At the r2SCAN level, ZnHg2S3(110) in Cmc2_1 (outermost layer S, subsurface HgZnS) shows a Δz of surface S (positive away from the slab center) of 0.04 Å.

According to r2SCAN, the (110) face of atokite (SnPd3) (outermost layer a half layer of PdSn, subsurface 2 Pd) has a Δz of surface Pd (positive away from the slab center) of -0.11 Å and a Δz of surface Sn (positive away from the slab center) of -0.20 Å.

According to r2SCAN, the (010) surface of MgBe2Se3 in Cc (ending in MgBeSe over Se) has a Δz of surface Mg (positive away from the slab center) of -0.35 Å, a Δz of surface Be (positive away from the slab center) of -0.49 Å and a Δz of surface Se (positive away from the slab center) of 0.07 Å.

At the r2SCAN level, Ag2La(001) in Imma (outermost layer La, subsurface 2 Ag) shows a Δz of surface La (positive away from the slab center) of -0.45 Å.

According to r2SCAN, the (102) surface of B2CS in I-42d (ending in B over B2C2S2) has a Δz of surface B (positive away from the slab center) of -0.33 Å.

According to r2SCAN, the (20-1) surface of Y2Cr2Si2C in C2/m (ending in half a plane of C over Y) has a Δz of surface C (positive away from the slab center) of -0.43 Å.

At the r2SCAN level, the (100) surface of YCuO3 in Pbcm (ending in YO2 over O) shows a Δz of surface O (positive away from the slab center) of -0.04 Å and a Δz of surface Y (positive away from the slab center) of -0.23 Å.

At the r2SCAN level, tetragonal lead tellurite(100) (outermost layer O, subsurface O and Pb2Te2) shows a Δz of surface O (positive away from the slab center) of -0.29 Å.

According to r2SCAN+U, SrCoC2O6(1-11) in P-1 (outermost layer O, subsurface O and SrCoC2O2) has a Δz of surface O (positive away from the slab center) of -0.15 Å.

According to r2SCAN, RhGaF6(10-11) in R-3 (outermost layer a half layer of Ga, subsurface F) has a Δz of surface Ga (positive away from the slab center) of -0.51 Å.

According to r2SCAN, Au2Na(100) in Fd-3m (outermost layer a half layer of Au, subsurface Na) has a Δz of surface Au (positive away from the slab center) of -0.10 Å.

At the r2SCAN level, the (100) surface of Sr2ZnGe2O7 in P-421m (ending in half a plane of ZnO over O) shows a Δz of surface O (positive away from the slab center) of -0.65 Å and a Δz of surface Zn (positive away from the slab center) of -0.67 Å.

At the r2SCAN level, the (100) surface of AgPd(SO4)2 in C2/m (ending in O over O and S) shows a Δz of surface O (positive away from the slab center) of -0.04 Å.

According to r2SCAN, the (001) surface of La5Ru2Sn in I4/mcm (ending in half a plane of Sn over 2 La) has a Δz of surface Sn (positive away from the slab center) of -0.13 Å.

According to r2SCAN, Ni2LaGe2(101) in I4/mmm (outermost layer Ge, subsurface Ni) has a Δz of surface Ge (positive away from the slab center) of 0.01 Å.

At the r2SCAN+rVV10 level, VRbP2S7(10-1) in C2 (outermost layer S, subsurface P, S, S and RbVS) shows a Δz of surface S (positive away from the slab center) of -1.16 Å.

At the r2SCAN level, barium nitridoborate(011) in P2_12_12_1 (outermost layer Ba, subsurface N) shows a Δz of surface Ba (positive away from the slab center) of -0.30 Å.

At the r2SCAN level, the (11-20) surface of AuRuF6 in R-3 (ending in F over F) shows a Δz of surface F (positive away from the slab center) of 0.10 Å.

According to r2SCAN, molybdenum triboride(10-11) in R-3m (outermost layer 2 B, subsurface Mo, 2 B and Mo) has a Δz of surface B (positive away from the slab center) of -0.03 Å.

At the r2SCAN level, CoMo2B2(112) in Immm (outermost layer B, subsurface Mo) shows a Δz of surface B (positive away from the slab center) of -0.08 Å.

At the r2SCAN level, the (10-10) surface of MoAl5 in P321 (ending in Mo3Al17 over Mo4Al16) shows a Δz of surface Mo (positive away from the slab center) of -0.21 Å.

At the r2SCAN level, the (101) surface of Th2N2Te in I4/mmm (ending in Th over N) shows a Δz of surface Th (positive away from the slab center) of -0.20 Å.

According to r2SCAN, Os3Eu2B5(20-1) in C2 (outermost layer a half layer of B, subsurface Eu) has a Δz of surface B (positive away from the slab center) of -0.10 Å.

At the r2SCAN level, indium vanadate-V(010) (outermost layer 2 O, subsurface In) shows a Δz of surface O (positive away from the slab center) of 0.06 Å.